Calculated properties

Within DFT (r2SCAN), substitutional Pt on the Pd site in Pd2LuSi2 [I4/mmm] (substitution level 1/10) is found to have a mean density of states in a window of roughly ±0.4 eV centred on E_F of 0.450 states/eV per atom.
PdPt2Ca2Sr2 [R3m] was studied in vdW-DF-C09, where its E_form equals -0.71 eV per atom.
Within DFT-PBEsol, BiCuSr [Cmcm] is found to have a bulk modulus B_0 of 46 GPa.
In4MnMgSe3S5 [Cm] was studied in DFT (r2SCAN) (remark: doubtful: it includes the strain energy of another functional's geometry), where its MgMnIn4S8–MgMnIn4Se8 mixing energy (R3m endmembers as reference) equals 11.73 meV atom⁻¹.
A neutral vanadium self-interstitial in VCa2N3 [Cmc2_1] (pure-element reservoirs, 36-atom supercell) was studied in r2SCAN+rVV10 (remark: doubtful: it includes the strain energy of another functional's geometry), where its formation energy equals 3.12 eV.
Hg2NaRbBr6 [R-3] was studied in DFT-PBEsol, where its calculated direct gap E_g,dir equals 2.181 eV.
the (001) FeY2C2 surface [C2/m] (22.5-Å-thick slab) was studied in hybrid DFT (HSE06) (remark: doubtful: it includes the strain energy of another functional's geometry), where its surface energy σ equals 1.90 J m-2.
Substitutional N on the S site (site 6 of 8) in TaZrHf2S8 [Cm] (substitution level 1/16) was studied in optB88-vdW (remark: doubtful: it includes the strain energy of another functional's geometry), where its substitution energy equals 0.27 eV.